Q: What does r²SCAN on r²SCAN+rVV10 geometries give for a surface O atom (bonded to H and Si, and to Hf of the adsorbate; 0.6 Å below the adsorbate-free surface's top heavy atom) beside intact adsorbed Hf(OEt)4 on OH-terminated amorphous SiO2 (4.1 OH nm⁻²) (surface concentration Γ = 0.34 nm⁻²) (remark: one small patch, and a learned potential made the glass; the surface is metastable, as it has a lower form; at best metastable, as a reacted form is lower)?
A: The Bader charge of O (ground state) is -1.45 e and the Bader charge of O (with the core hole, counting its charge) is -0.88 e.

Q: What does LAK on r²SCAN geometries give for an H atom (of a hydroxyl; nearest O at 0.989 and 1.76 Å; its O has Ga at 1.92 Å (which has 4 O), In at 2.15 Å (6 O)) at an O vacancy holding two H (charge +2; as one H on metal and a hydroxyl; the missing O was bonded to 1 In, 1 Ga and 1 Zn; nearest metals Ga at 1.7 Å, In at 2.3 Å, Zn at 2.4 Å, In at 3.3 Å and Zn at 3.4 Å) in a-InGaZnO (In:Ga:Zn = 2:1:2) (remark: such values missed their lab check, which had only other elements; a learned potential made the glass)?
A: The quadrupole coupling C_Q of ²H is 0.219 MHz and the field-gradient asymmetry η is 0.09.

Q: What does DFT-r2SCAN give for the V_O–H_i pair in m-HfO2 (4-fold Hf-coordinated O site, mean distance 2.20 Å, total magnetic moment 1 μB for q = 0 and 0 μB for q = -1, metastable configuration for q = 0) (remark: one charge is never the lowest (negative U); one vibration describes it poorly; from an extrapolated curve; such values missed their lab check)?
A: The Huang Rhys factor (charge -1, from the geometry of charge 0) is 20.

Task: estimate the PBEsol ΔSCF on r²SCAN+rVV10 geometries result for an N atom (bonded to 2 C and Ta, and to Ru of the surface; one of 2 alike) of intact adsorbed Ta(NtBu)(NEt2)3 on clean Ru(0001) surface (surface concentration Γ = 0.63 nm⁻²) (remark: its lab check passed, but had no case like this).
Answer: core-level N 1s binding energy (from the Fermi level, calibrated to one measured line) 398.23 eV

Task: estimate the DFT-r2SCAN result for substitutional Cl on the Te site at the Zn-core 30° Shockley partial in zinc telluride (ZnTe) (space group F-43m) (Burgers vector 1/6⟨112⟩, line along ⟨110⟩, glide plane (111), core structure: glide set, unreconstructed, one defect per 17.3 Å of line) (remark: not checked against measurements).
Answer: transition level above the bulk valence band (+1/-1, in the bulk) 1.44 eV

Task: estimate the r²SCAN+rVV10 result for an unsupported 6-cation-layer HfO2 (001) slab cleaved from the monoclinic P21/c phase (2 × 1 lateral supercell, no passivation, Be_Hf ×1 and V_O ×1 per 53 Å² cell, dopants in the outermost cation plane) (remark: not checked against measurements).
Answer: mean change on doping in the bond vectors of cation layer 1 (counted from the face near the dopants) 0.55 Å, mean change on doping in the bond vectors of cation layer 2 (counted from the face near the dopants) 0.14 Å, mean change on doping in the bond vectors of cation layer 3 (counted from the face near the dopants) 0.03 Å, mean change on doping in the bond vectors of cation layer 4 (counted from the face near the dopants) 0.01 Å, mean change on doping in the bond vectors of cation layer 5 (counted from the face near the dopants) 0.00 Å and mean change on doping in the bond vectors of cation layer 6 (counted from the face near the dopants) 0.00 Å

Task: estimate the binary-encounter-Bethe (BEB) theory on G0W0 levels//ωB97X-D3(BJ) result for gaseous AlMe3(CO) (name: carbonyltrimethylaluminium) (remark: this method missed its lab check).
Answer: peak total electron-impact ionization cross section 16.2 Å²

Task: estimate the DFT (LDA) result for perovskite-phase CaTiO3 with 2 indium substituted for titanium and 1 oxygen vacancy for every 8 formula units (stress-free P1 cell, most stable ordering found, pseudocubic frame with a ≤ b ≤ c, single-domain state at 0 K, strain held fixed) (remark: the same calculation in r2SCAN+rVV10 missed its lab check; the cell is polar, so this may be a frozen ferroelectric's response; r2SCAN+rVV10 overestimates undoped CaTiO3's permittivity).
Answer: mean static permittivity 66.3, static permittivity along a 66.1, static permittivity along b 67.5 and static permittivity along c 65.3